Simulation summary

Within HISS, NiAs-type scandium monotelluride (+1% uniaxial strain along [1-100]) (remark: doubtful) is found to have an avg. Fermi velocity v$_{F}$ of 5.052 10⁵ m/s.

MgMoRh$_{2}$ (space group P4/mmm) was studied in HSE06 (remark: doubtful), where its avg. Fermi velocity v$_{F}$ equals 7.323 10⁵ m/s.

alpha-VIr (space group Cmmm) (-1.5% uniaxial strain along [100]) was studied in WC, where its avg. Fermi velocity v$_{F}$ equals 2.745 10⁵ m/s.

Au$_{3}$Ge (space group Pm-3m) was studied in r2SCAN (remark: doubtful), where its avg. Fermi velocity v$_{F}$ equals 9.846 10⁵ m/s.

AgSn (space group Cmcm) was studied in optB88-vdW (remark: doubtful), where its avg. Fermi velocity v$_{F}$ equals 9.542 10⁵ m/s.

RhPt$_{3}$ (space group P4/mmm) was studied in HSE06 (remark: doubtful), where its avg. Fermi velocity v$_{F}$ equals 4.356 10⁵ m/s.

bcc vanadium metal (-0.75% uniaxial strain along [111]) was studied in HSE06, where its avg. Fermi velocity v$_{F}$ equals 5.233 10⁵ m/s.

RuCuAl$_{2}$ (space group R3m) was studied in AM05 (remark: doubtful), where its avg. Fermi velocity v$_{F}$ equals 4.686 10⁵ m/s.

Within r2SCAN, ScNb2Si (space group P4/mmm) (remark: doubtful) is found to have an avg. Fermi velocity v$_{F}$ of 3.062 10⁵ m/s.

Within r²SCAN+SOC, LaTiPd$_{2}$ (space group P4/mmm) (on the lattice of LaScPd2) (remark: doubtful) is found to have an avg. Fermi velocity v$_{F}$ of 3.206 10⁵ m/s.

Mg2PtCu (space group Cmmm) (on the lattice of Mg2PtPd) was studied in r2SCAN (remark: doubtful), where its avg. Fermi velocity v$_{F}$ equals 8.698 10⁵ m/s.

PtAu$_{3}$ (space group C2/m) (+2.4% biaxial strain in the (001) plane) was studied in r2SCAN, where its avg. Fermi velocity v$_{F}$ equals 8.592 10⁵ m/s, its strain energy per atom equals 5.525 meV/atom and its mean in-plane stress (negative in compression) equals 2.196 GPa.

CdZn$_{2}$Ga (space group P4/mmm) was studied in r2SCAN (remark: doubtful), where its avg. Fermi velocity v$_{F}$ equals 13.63 10⁵ m/s.

Within WC, TaHfMoRh (space group P4mm) (remark: doubtful) is found to have an avg. Fermi velocity v$_{F}$ of 3.231 10⁵ m/s.

Within LDA, AuAsS$_{2}$ (space group Cm) (remark: doubtful: it relaxed to a cell whose proportions differ from the given one's by over 8%) is found to have an avg. Fermi velocity v$_{F}$ of 3.540 10⁵ m/s.

WMoAl2 (space group Pm) (on the lattice of WMoNi2) was studied in rSCAN (remark: doubtful), where its avg. Fermi velocity v$_{F}$ equals 5.500 10⁵ m/s.